Computed values

## monoclinic C3H3BrN2S3 (P21/m)
HSE06+D3 results
calculated smallest direct gap: 2.591 eV